DFT results

Crystal; Symmetry; Case; Theory; Result
Ca2ZnMoO6; P21/c; -; DFT (r2SCAN); ε_s 33
Zn4Te3Se; P-43m; electron carriers; r2SCAN + SOC; "thermopower at 900 K for a doping level of 1e+18 cm⁻³ -477 μV/K; thermopower at 900 K for a doping level of 1e+19 cm⁻³ -284 μV/K; thermopower at 900 K for a doping level of 1e+20 cm⁻³ -122 μV/K"
V9S8; P1; -; DFT (r2SCAN); "mean V on-site force constant 174 N/m; mean S on-site force constant 154 N/m"
brenkite (Ca2(CO3)F2); -; electron carriers; HSE06 + SOC; "peak relaxation-time-normalized power factor at 300 K 13 ×10¹⁰ W/(m K² s); peak relaxation-time-normalized power factor at 600 K 25 ×10¹⁰ W/(m K² s); peak relaxation-time-normalized power factor at 900 K 29 ×10¹⁰ W/(m K² s)"